| crystal | symmetry | method | remark | wavenumber of the most intense infrared band calculated with HSE06 [cm-1] |
|---|---|---|---|---|
| CaF₆Mn₂ | P4₂/mnm | HSE06 | with a line 94% as strong at 345 cm⁻¹ | 281 |
| Cu₅Li₂O₁₄Si₄ | P-1 | HSE06 | with a line 95% as strong at 993 cm⁻¹ | 907 |
| CuO₆V₂ | P-1 | HSE06 | relaxed again to a volume 8% larger than its try's, with a line 87% as strong at 895 cm⁻¹ | 498 |
| CaNiO₆Si₂ clinopyroxene | - | HSE06 | with a line 91% as strong at 954 cm⁻¹ | 882 |